Simulation summary

1. TlS₃Br (space group P-1): r2SCAN+rVV10 hole density of states mass 2.0 m_e, effective density of valence states at 300 K 7e+19 per cm³, distance to the next valence band 0.00 eV
2. RbUI4 (space group C2/m): r2SCAN+rVV10 hole density of states mass 9.3 m_e, effective density of valence states at 300 K 7.1e+20 per cm³, distance to the next valence band of its spin 0.00 eV
3. manganese vanadium iodide MnVI₄ (space group P2/m): r2SCAN+U+rVV10 hole density of states mass 7.4 m_e, effective density of valence states at 300 K 5e+20 per cm³, distance to the next valence band of its spin 0.00 eV
4. C₁₀H₁₈O₄Pb (space group P-1): r2SCAN+rVV10 hole density of states mass 6.1 m_e, effective density of valence states at 300 K 3.8e+20 per cm³, distance to the next valence band 0.04 eV
5. Li2TeO3 (space group P-1): r2SCAN+rVV10 hole density of states mass 6.9 m_e, effective density of valence states at 300 K 4.5e+20 per cm³, distance to the next valence band 0.42 eV
6. SnSb2Se5 (space group P1): r2SCAN+rVV10 hole density of states mass 2.8 m_e, effective density of valence states at 300 K 1.2e+20 per cm³, distance to the next valence band 0.17 eV
7. claudetite (As₂O₃) (space group P2₁/c): r2SCAN+rVV10 hole density of states mass 4.8 m_e, effective density of valence states at 300 K 2.7e+20 per cm³, distance to the next valence band 0.00 eV
8. Ba(OH)I·4H₂O (space group P-1): r2SCAN+rVV10 hole density of states mass 7.7 m_e, effective density of valence states at 300 K 5.3e+20 per cm³, distance to the next valence band 0.26 eV
9. MoO₂F₂ (space group Cmcm): r2SCAN+rVV10 hole density of states mass 5.3 m_e, effective density of valence states at 300 K 3e+20 per cm³, distance to the next valence band 0.00 eV
10. In₂Te₅(II): r2SCAN+rVV10 hole density of states mass 1.7 m_e, effective density of valence states at 300 K 5.4e+19 per cm³, distance to the next valence band 0.00 eV
11. CdTeAt (space group C2/m): r2SCAN+rVV10 hole density of states mass 1.2 m_e, effective density of valence states at 300 K 3.2e+19 per cm³, distance to the next valence band 0.38 eV
12. Ba(O₂)F₃ (space group P-1): r2SCAN+rVV10 hole density of states mass 16 m_e, effective density of valence states at 300 K 1.6e+21 per cm³, distance to the next valence band of its spin 0.00 eV